Computed values

Compound, Symmetry, Case, Functional, Density of states within about 0.2 eV of the Fermi level [states/eV per atom], Energy relative to the unstrained cell [meV/atom], "Mean in-plane stress, positive in tension [GPa]"
Nb2AlC MAX phase, No. 194, "(11-20) biaxial strain, ε = -1%", DFT (PBEsol), 0.388, 3.188, -3.659